DFT results

## PdNb2S6 [C2/m], sheet, 2 layers
DFT-LDA results
DOS near E<sub>F</sub> (about ±0.2 eV): 0.166 states/eV per atom

## MgO (magnesium oxide), (1 1 0) facet, film thickness 10.5 Å
GGA-PBE results
E<sub>surf</sub>: 2.2 J m-2
experiment: MgO (Fm-3m): mean surface energy 1.15 J/m² (surface enthalpy, heat of solution)

## wurtzite AlP [P63mc], (10-10) surface, 10.0 Å film
GGA-PBEsol results
average nearest-neighbour interatomic distance: 2.323 Å
distance between the top and bottom atomic planes of the slab: 8.226 Å
closest atom–atom distance: 2.256 Å

## PdNiSi<sub>2</sub>(0 1 0) surface [Pmc2<sub>1</sub>, orthorhombic], film thickness 11.7 Å
GGA-PBE results
remark: doubtful: it includes the strain energy of another functional's geometry
E<sub>surf</sub>: 1.7 J m-2